{"compound": "Al2LaSbO6", "space_group": "P4/mmm", "system": "1 + 1 superlattice", "method": "DFT-PBEsol", "average electronic part of the relative permittivity": 6.690, "orientationally averaged refractive index in the long-wavelength limit": 2.587, "birefringence (ne − no)": -0.093}
{"compound": "NaAgCl2 (sodium silver chloride)", "space_group": "P4/mmm", "system": "1/1 superlattice", "method": "DFT-PBEsol", "average electronic part of the relative permittivity": 3.999, "orientationally averaged refractive index in the long-wavelength limit": 2.000}
{"compound": "2H-tungsten diselenide", "method": "r²SCAN+D3(BJ)", "average electronic part of the relative permittivity": 11.82, "orientationally averaged refractive index in the long-wavelength limit": 3.438, "measured": "refractive index = 4.5 (at 589 nm, only one index listed)"}
{"compound": "ordered Al0.5Ga0.5P0.5As0.5", "space_group": "R3m", "system": "1/1 superlattice", "method": "DFT (r2SCAN)", "average electronic part of the relative permittivity": 8.940, "orientationally averaged refractive index in the long-wavelength limit": 2.990}